First-principles data

* H interstitial near the Al₂O₃/Al₀.₂₅Ga₀.₇₅N(0001) interface, 4.6 Å into the amorphous Al2O3 from interface 2, the N face, (000-1), of Al0.25Ga0.75N against Al2O3, bonded to 1 O at charge +1, bonded to 1 Al at charge -1, Fermi level at the VBM of Al0.25Ga0.75N, against H2 molecules: HISS (remark: one site in one model; not checked against measurements) formation energy (charge 0) 2.50 eV, formation energy (charge -1) 4.36 eV
* NaCl-type CaO with 1 Mg substituted for Ca per 16 formula units, stress-free, space group Im-3m, pseudocubic axes a ≤ b ≤ c: DFT (LDA) (remark: the same calculation in PBEsol on the r2SCAN+rVV10 structure missed its lab check) optical permittivity along a 3.86, optical permittivity along b 3.86, optical permittivity along c 3.86
* titanium aluminum carbide (Ti₂AlC) (space group P6₃/mmc), In diffusing by the vacancy mechanism, on Al's site, paired with a vacancy of Al: optB86b-vdW on r²SCAN geometries (remark: not checked against measurements) solute-vacancy binding energy (positive if they attract) 0.10 eV
* silicon (111) surface terminated with one OH group per outermost atom, band of the Mo-O stretch of O bonded to Mo and Si (mixed with the Si-O stretch of O bonded to Mo and Si; bend of OH bonded to Si; one mode per cell) at the reacting site after the step O-H* + MoO2Cl2 → O-MoO2Cl* + HCl, 1.2 nm² cell: rev-vdW-DF2 (remark: an idealized termination; the product may have lower forms) mean length of the stretching bonds 1.823 Å
* H-free a-SiO_xC_y with 9 at.% C (cell composition Si₄₂C₁₀O₆₄), reaction Si-O + CH3OH → Si-OCH3 + H-O of one molecule with one Si-O bond, at one 1.67 Å bond picked for a low transition state, with the attacked Si bonded to 4 O, and the leaving O to 2 Si at an angle of 158° to the bond: rev-vdW-DF2 on r²SCAN+rVV10 geometries (remark: the same calculation in r2SCAN+rVV10 missed its lab check on reaction energies; the glass is a bond-switching model) reaction energy (from the free gas and the empty glass, negative if favourable) -1.07 eV
* Ru2Al3 (space group I4/mmm), Al migration by the vacancy mechanism, self-diffusion: DFT-r2SCAN (remark: not checked against measurements; an upper bound; activation energies built on it missed their lab check) migration barrier (within the (001) plane) 0.90 eV, upper bound on the migration barrier (in all three dimensions) 3.51 eV
* diamond(111), with one H on each top C atom, after adsorbing 2.3 O per nm², reaction 1/2 O2(g) → O(surface), 0.88 nm² cell: HSE06//r²SCAN+rVV10 (remark: r2SCAN+rVV10 missed its lab check on metals) mean reaction energy (from zero up to this coverage) -1.61 eV, mean reaction energy (from 1.1 per nm² up to this coverage) -1.67 eV
* step Rh(1,5-COD)(Cp)* ⟶ Rh(cyclo[CCH₂CH₂CHCHCH₂CH₂CH])(Cp)* + H* on the (211) surface of Rh, cod: 1,5-cyclooctadiene: harmonic transition-state theory on RPBE//rev-vdW-DF2 (remark: an adsorbate's ring lies on the surface, and has nearly left its metal) log10 of the backward rate constant in s⁻¹ (300 °C, per site at unit coverages) -6.5
* P vacancy near the HfO₂/In-terminated InP(001) interface, 8.0 Å into the InP from interface 1, the upper cation-terminated (001) face of InP against HfO2, at a site bonded to 4 In, Fermi level at the VBM of InP, against black P: HISS (remark: one site in one model; not checked against measurements) formation energy (charge 0) 3.38 eV, formation energy (charge -1) 4.60 eV
* amorphous In-Ga oxide (In:Ga = 1:1), O atom (neighbours Ga at 1.87 Å (which has 5 O), In at 2.09 Å (5 O), In at 2.12 Å (5 O); 2.28 Å from the defect) at an O vacancy (charge +2; the missing O was bonded to 2 In and 2 Ga; nearest metals Ga at 2.0 Å, Ga at 2.1 Å, In at 2.4 Å, In at 2.5 Å and Ga at 3.2 Å): HSE06 on r²SCAN geometries (remark: such values missed their lab check; a learned potential made the glass; the sign means little, as η is near 1) quadrupole coupling C_Q of ¹⁷O 3.97 MHz, field-gradient asymmetry η 0.91
* low-cristobalite SiO₂(101) carrying 4.9 single (Q³) SiOH groups per 100 Å², reaction B-O-H* + InMe3 → B-O-InMe2* + CH4 (next cycle's ligand exchange; following O-H* + BCl3 → O-BCl2* + HCl and then O-BCl2* + H2O → O-BCl(OH)* + HCl and then O-BCl(OH)* + H2O → O-B(OH)2* + HCl; the grafted B is bonded to one O of the surface), 1.63 nm² cell: r²SCAN+rVV10 (remark: this method missed its lab check on barriers) activation barrier (from the adsorbed state) 0.66 eV, transition-state energy (relative to the separated reactants) -0.21 eV, overall barrier (largest rise from any state to a later one, desorption included) 0.66 eV
* splitting of the Si–Br bond in Si(SiH₃)₃–Br (a cluster mimicking Si after halogen-based etching) on reaction with HF under aqueous conditions, 6 further explicit waters, etchant at 1 mol/L, associative path: r²SCAN-D4/SMD//B3LYP-D4 (remark: this method missed its lab check; the change with temperature is unreliable; rough, as its top isn't a saddle) log10 of the Eyring rate per bond in s⁻¹ (80 °C, 1 mol/L of etchant) 6.6
* gallium mononitride (GaN), Li_Ga–P_N center, charge -2, C3v symmetry, local vibrational mode: the 3rd highest of 7, mostly of atoms other than the defect's Li, 2-fold degenerate: RPBE at r²SCAN's lattice (remark: may lie within the host's longitudinal optical band) harmonic wavenumber 734 cm-1
* clean (111) surface of palladium, C atom (in C2H5; bonded to 3 H and C; one of 2 alike) of reacted AlEt3 (split into C2H5Al (on Pd) and 2 × C2H5 (on Pd)), coverage 0.95 per nm²: PBEsol ΔSCF on r²SCAN+rVV10 geometries (remark: not checked against measurements; other products may be lower) core-level C 1s binding-energy shift (relative to C bonded to 3 H and C in gaseous AlEt3, after adding the adsorbate-free surface's work function) -1.10 eV
* amorphous oxide of In and Ga in the atomic ratio 1:2, O atom (bonded to 1 In and 2 Ga at 1.77 to 2.08 Å), defect-free, quenched sample 5: LAK on r²SCAN geometries (remark: such values missed their lab check; a learned potential made the glass) quadrupole coupling C_Q of ¹⁷O 4.00 MHz
* clean (110) surface of tungsten, C atom (bonded to H and 2 C, and to W of the surface; C-C 1.47 to 1.49 Å, C-surface W 2.11 Å) of intact adsorbed Mo(C6H6)2, coverage 0.88 per nm²: r²SCAN+rVV10 (remark: partly dissociated, with a bond stretched by over 18%) bond length C-H 1.08 Å, height above the adsorbate-free surface's top heavy atom 2.2 Å
* β-gallium sesquioxide, Hf_Ga–Li_Ga center, charge +1, spin 1, on the Ga site with 4 O at a mean 1.84 Å and the Ga site with 6 O at a mean 2.00 Å, about C1 symmetry, nucleus: Ga with 4 O at 1.82 to 1.89 Å, 3.55 Å from the atom with the most spin: DFT-HSE06 (remark: the sign means little, as η is near 1) quadrupole coupling eQVzz/h of ⁶⁹Ga -23.3 MHz, field-gradient asymmetry η 0.95
* amorphous In-Zn oxide (In:Zn = 5:1), O atom (neighbours Zn at 2.00 Å (which has 4 O), In at 2.14 Å (5 O), In at 2.19 Å (5 O), In at 2.23 Å (7 O)), defect-free, quenched sample 3: r²SCAN ΔSCF (remark: not checked against measurements; a learned potential made the glass) core-level O 1s binding-energy shift (relative to its element's mean in the defect-free film) -0.11 eV
* 4H-carborundum, Al_Si–Be_Si center, in its lowest form at each charge: DFT-HSE06 (remark: the spin is unsure; not checked against measurements) relaxation volume (charge -1, Fermi level at the valence band top) 3.3 Å³, relaxation volume (charge -1, Fermi level at the conduction band bottom) 2.9 Å³, slope of the formation energy with tensile biaxial strain in the (001) plane (charge -1, Fermi level at the valence band top) 3 meV/%, slope of the formation energy with tensile strain under uniaxial stress along [100] (charge -1, Fermi level at the valence band top, minimum over orientations) -17 meV/%, slope of the formation energy with tensile strain under uniaxial stress along [100] (charge -1, Fermi level at the valence band top, maximum over orientations) 38 meV/%
* antipolar orthorhombic (Pbca) Hf0.5Zr0.5O2 with Ce on 12.5% of the cation sites, clamped to the polar phase's (001) plane at +2% biaxial strain, in its own lowest orientation, one quasi-random Hf14Zr14Ce4O64 cell: DFT (LDA) (remark: not checked against measurements) shortest edge of the pseudocubic cell 4.946 Å, middle edge of the pseudocubic cell 5.151 Å, longest edge of the pseudocubic cell 5.335 Å
* decomposition of surface-bound N₂O to surface-bound NO and N on Ru(0001) with 2.9 coadsorbed PF₃ per nm², 1.02 nm² cell: r²SCAN+rVV10//rev-vdW-DF2 (remark: not checked against measurements) reaction energy (each species adsorbed separately) -2.18 eV
* gallium aluminum phosphide (Ga₃AlP₄) (space group P4̄3m), Co_Ga, an ordered alloy: DFT-r2SCAN distance from the Co atom to its nearest neighbour, P (charge +1) 2.20 Å, displacement of the Co atom from the lattice site (charge +1) 0.06 Å, distance from the Co atom to its nearest neighbour, P (charge -1) 2.28 Å, displacement of the Co atom from the lattice site (charge -1) 0.01 Å, distance from the Co atom to its nearest neighbour, P (charge -2) 2.26 Å, displacement of the Co atom from the lattice site (charge -2) 0.11 Å
* F-43m InSb host with sulfur incorporated at 1.56% of the antimony lattice positions (2.3×10²⁰ cm⁻³), periodic array of neutral dopants, at the undoped r2SCAN+rVV10 lattice, no spin-orbit coupling: LAK on r²SCAN geometries (remark: not checked against measurements; the sampled k-points may miss some valleys) Fermi level above the conduction band edge (undoped host with as many electrons in jellium) 0.762 eV
* single interstitial Mg atom in a-Si₄O₅N₂, charge 0, mean over cells' lowest sites: DFT-r2SCAN (remark: this method missed its lab check; a learned potential made the glass) distance from Mg to its nearest atom 1.99 Å